Computed values

Within a calculation of effective masses (r2SCAN on HSE06's structure, without spin-orbit coupling), Sr$_2$Ge$_3$O$_8$ (No. 12) is found to have an energy separation between the highest and second-highest valence bands at the VBM k-point of 0.36 eV. Within a calculation of effective masses (r2SCAN on HSE06's structure, without spin-orbit coupling), ordered Ga$_{0.5}$Al$_{0.5}$P (No. 115) is found to have an energy separation between the highest and second-highest valence bands at the VBM k-point of 0.00 eV. wurtzite CdS (P63mc) was studied in a calculation of effective masses (r2SCAN on HSE06's structure, without spin-orbit coupling), where its energy separation between the highest and second-highest valence bands at the VBM k-point equals 0.00 eV. InAl$_2$N$_3$ (No. 36) was studied in a calculation of effective masses (r2SCAN on HSE06's structure, without spin-orbit coupling), where its energy separation between the highest and second-highest valence bands at the VBM k-point equals 0.07 eV. Mg3SeS2 (P-3m1) was studied in a calculation of effective masses (r2SCAN on HSE06's structure, without spin-orbit coupling), where its energy separation between the highest and second-highest valence bands at the VBM k-point equals 0.00 eV. Within a calculation of effective masses (r2SCAN on HSE06's structure, without spin-orbit coupling), GaAlO$_3$ (No. 33) is found to have an energy separation between the highest and second-highest valence bands at the VBM k-point of 0.02 eV. Within a calculation of effective masses (r2SCAN on HSE06+D3's structure, without spin-orbit coupling), alpha-ZnCl$_2$ is found to have an energy separation between the highest and second-highest valence bands at the VBM k-point of 0.02 eV. As4O6 (Fd-3m) was studied in a calculation of effective masses (r2SCAN on HSE06's structure, without spin-orbit coupling), where its energy separation between the highest and second-highest valence bands at the VBM k-point equals 0.00 eV.